First-principles data

orthorhombic Hf3N2O3 (Cmcm), -2.25% uniaxial strain along [100], other dimensions held
functional: vdW-DF-cx
hole mass (harmonic mean over directions): 0.858 m_e

monoclinic Ag7InO4 (C2/m), +1.5% biaxial strain in the (001) plane
functional: PBEsol
volume: 18 Å³ per atom

hexagonal MoNbS4 (P-6m2), +4.5% biaxial strain in the (0001) plane
functional: rev-vdW-DF2
density of states within about 0.2 eV of the Fermi level: 0.500 states/eV per atom

NbSe2 (niobium(IV) selenide), 2D slab, +1% uniaxial strain along a shortest lattice vector
functional: WC
density of states within about 0.2 eV of the Fermi level: 0.698 states/eV per atom